First-principles data

Within DFT-PBE, AgBi [Fm-3m] is found to have a calculated band gap of 0.00 eV. Measurements on AgBi (phase not stated) find a band gap of 0 eV (a metal, no gap).